Co<sub>4</sub>NiSi<sub>10</sub> (I4/m), -1.5% biaxial strain in the (001) plane
functional: GFN1-xTB (tight binding)
average volume per atom: 13.7 Å³ per atom